Simulation summary

Cr6Ta7, (10-11) slab, roughly 8 Å in thickness, outermost Cr sites occupied by W by DFT (r2SCAN) → mean density of states in a window of roughly ±0.2 eV centred on E_F 1.024 states/eV per atom
Be2Hf in P6/mmm, No. 191 by DFT (r2SCAN) → mean density of states in a window of roughly ±0.2 eV centred on E_F 0.487 states/eV per atom, average electron speed at the Fermi level 5.563 10⁵ m/s
(110) CuFeZr3 surface in C2/m, No. 12, t_film = 9.1 Å by DFT (PBEsol) → mean density of states in a window of roughly ±0.2 eV centred on E_F 1.061 states/eV per atom
Ga2S4Sb in I4/m, No. 87 by AM05 → mean density of states in a window of roughly ±0.2 eV centred on E_F 0.640 states/eV per atom
Zr2PdGa in P4/mmm by v2-sregTM → mean density of states in a window of roughly ±0.2 eV centred on E_F 0.706 states/eV per atom
Ag3Au2In2 in C2/m, No. 12 by DFT (PBEsol) → mean density of states in a window of roughly ±0.2 eV centred on E_F 0.272 states/eV per atom
(101) Al5Co4Rh surface in P4/mmm, No. 123, t_film = 11.2 Å by hybrid DFT (HSE06) → mean density of states in a window of roughly ±0.2 eV centred on E_F 0.231 states/eV per atom, near-E_F spin polarization 7.64 %, largest atomic spin magnetic moment 1.980 μB
CZr2, (001) slab, ~9 Å thick by DFT (PBEsol) → mean density of states in a window of roughly ±0.2 eV centred on E_F 0.632 states/eV per atom